Simulation summary

MgPd2Bi (Fm-3m)
functional: PBE
bulk modulus B_0: 94 GPa

LiSrSb (Pnma)
functional: r²SCAN
bulk modulus B_0: 36 GPa

Cs3TlICl5 (F-43m)
functional: r²SCAN
bulk modulus B_0: 12 GPa

KZnN (P6_3/mmc)
functional: r²SCAN+rVV10
bulk modulus B_0: 71 GPa

Sr3Rh2O5Cl2 (I4/mmm)
functional: r²SCAN
bulk modulus B_0: 81 GPa

TlAlCrF7 (Cmcm)
functional: r²SCAN+rVV10
bulk modulus B_0: 55 GPa

V2CoH6 (Immm)
functional: r²SCAN
bulk modulus B_0: 121 GPa

LaPdGa2 (Cmcm)
functional: r²SCAN
bulk modulus B_0: 68 GPa